With HSE06 hybrid DFT, we obtain for RhPdGa(110) in I4mm, #107 (12.3 Å thick film) an electronic DOS in a window of about ±0.2 eV centered on the Fermi energy of 0.391 states/eV per atom.

Calculations on Co$_{2}$NiCu$_{2}$ in I4mm, #107 with HISS (remark: doubtful: the cells may be in different spin or electronic states, so their differences needn't come from the stated change) yield an electronic DOS in a window of about ±0.2 eV centered on the Fermi energy of 0.259 states/eV per atom, a spin polarization near the Fermi level of -24.98 % and a highest spin magnetic moment among all atomic sites of 2.201 Bohr magnetons.

With DFT (PBEsol), we obtain for the (100) surface of TaPtNiCu in I-4m2 (3.8 Å film) an electronic DOS in a window of about ±0.2 eV centered on the Fermi energy of 0.480 states/eV per atom.

Calculations on NiNbO$_{4}$(001) in C2/m, #12 (12.2 Å thick film) with DFT (PBEsol) yield an electronic DOS in a window of about ±0.2 eV centered on the Fermi energy of 0.173 states/eV per atom, a spin polarization near the Fermi level of 11.56 % and a highest spin magnetic moment among all atomic sites of 0.910 Bohr magnetons.

With DFT (PBEsol), we obtain for Ru$_{4}$Rh in P-3m1, #164 an electronic DOS in a window of about ±0.2 eV centered on the Fermi energy of 0.875 states/eV per atom.

Calculations on the (11-20) surface of Hf2S in P63/mmc (10.0 Å film) with r2SCAN meta-GGA yield an electronic DOS in a window of about ±0.2 eV centered on the Fermi energy of 0.469 states/eV per atom.

Calculations on LaRh$_{2}$P$_{2}$(100) in P4/nmm, #129 (10.4 Å thick film) with HISS yield an electronic DOS in a window of about ±0.2 eV centered on the Fermi energy of 0.225 states/eV per atom.

With r2SCAN+D3(BJ), we obtain for LaRhSb$_{2}$(100) in P4/nmm, #129 (13.1 Å thick film) an electronic DOS in a window of about ±0.2 eV centered on the Fermi energy of 0.624 states/eV per atom.

Calculations on TaNiAl$_{2}$(110) in P4/mmm, #123 (8.0 Å thick film) with r2SCAN meta-GGA yield an electronic DOS in a window of about ±0.2 eV centered on the Fermi energy of 0.461 states/eV per atom.

Calculations on MgZr$_{2}$In(100) in I4/mmm, #139 (6.5 Å thick film) with r2SCAN+SOC yield an electronic DOS in a window of about ±0.2 eV centered on the Fermi energy of 1.226 states/eV per atom.

Calculations on the (101) surface of YScSn in P4/nmm (7.7 Å film) with r2SCAN+rVV10 yield an electronic DOS in a window of about ±0.2 eV centered on the Fermi energy of 1.461 states/eV per atom.

With r2SCAN+SOC, we obtain for Y$_{5}$Pd$_{4}$In(110) in P4/mmm, #123 (9.9 Å thick film) (remark: doubtful) an electronic DOS in a window of about ±0.2 eV centered on the Fermi energy of 0.668 states/eV per atom.

Calculations on Hf$_{5}$N$_{4}$(100) in I4/m, #87 (10.6 Å thick film) with HSEsol yield an electronic DOS in a window of about ±0.2 eV centered on the Fermi energy of 0.389 states/eV per atom.

With DFT (PBEsol), we obtain for CaTaIr(100) in P4/nmm, #129 (6.7 Å thick film) an electronic DOS in a window of about ±0.2 eV centered on the Fermi energy of 1.288 states/eV per atom.

Calculations on UCuAs2 in P4/nmm with r2SCAN meta-GGA yield an electronic DOS in a window of about ±0.2 eV centered on the Fermi energy of 0.619 states/eV per atom, a spin polarization near the Fermi level of 71.25 % and a highest spin magnetic moment among all atomic sites of 2.255 Bohr magnetons.

With r2SCAN meta-GGA, we obtain for Sr$_{2}$PdGe$_{2}$ in C2/m, #12 an electronic DOS in a window of about ±0.2 eV centered on the Fermi energy of 0.509 states/eV per atom.

Calculations on Ti$_{4}$TaAl$_{5}$(101) in P4/mmm, #123 (8.3 Å thick film) with MS-PBEl yield an electronic DOS in a window of about ±0.2 eV centered on the Fermi energy of 0.923 states/eV per atom.

With r2SCAN meta-GGA, we obtain for a (001) slab of CrPd$_{4}$ (ca. 8 Å thick, outermost chromium exchanged for molybdenum) (remark: doubtful) an electronic DOS in a window of about ±0.2 eV centered on the Fermi energy of 0.821 states/eV per atom, a spin polarization near the Fermi level of -9.10 % and a highest spin magnetic moment among all atomic sites of 3.540 Bohr magnetons.

With HSE06 hybrid DFT, we obtain for Ti$_{5}$RhCo$_{4}$ in P4/mmm, #123 an electronic DOS in a window of about ±0.2 eV centered on the Fermi energy of 0.369 states/eV per atom, a spin polarization near the Fermi level of 56.50 % and a highest spin magnetic moment among all atomic sites of 1.728 Bohr magnetons.

Calculations on the (001) surface of Mg2InBi in Pmmn (10.5 Å film) with HSE06 hybrid DFT (remark: doubtful) yield an electronic DOS in a window of about ±0.2 eV centered on the Fermi energy of 0.357 states/eV per atom.

With rev-vdW-DF2, we obtain for Sc2PdAg in Fm-3m an electronic DOS in a window of about ±0.2 eV centered on the Fermi energy of 0.806 states/eV per atom and a mean magnitude of the group velocity on the Fermi surface of 4.676 10⁵ m/s.

With DFT-LDA, we obtain for Ca$_{3}$Al$_{2}$Si$_{2}$(010) in Immm, #71 (11.1 Å thick film) an electronic DOS in a window of about ±0.2 eV centered on the Fermi energy of 0.425 states/eV per atom.

Calculations on the (010) surface of Ca2PdCuAl4 in Amm2 (6.2 Å film) with HISS yield an electronic DOS in a window of about ±0.2 eV centered on the Fermi energy of 0.593 states/eV per atom.

With HSE06 hybrid DFT, we obtain for Ti$_{4}$In$_{3}$(10-10) in P6$_{3}$/m, #176 (13.8 Å thick film) an electronic DOS in a window of about ±0.2 eV centered on the Fermi energy of 0.616 states/eV per atom.